Simulation summary

| Compound | Space group | Case | Functional | Remark | Surface energy per unit area [J/m^2] |
|---|---|---|---|---|---|
| Cu3Au-type HfRh3(111) surface | - | 6.8 Å film | RPBE | doubtful: it includes the strain energy of another functional's geometry | 2.02 |
| In3AlGaN2As3(010) surface | Cm, #8 | 3.9 Å film | PET-OMat-S+D3(BJ) (machine-learned potential) | - | 0.59 |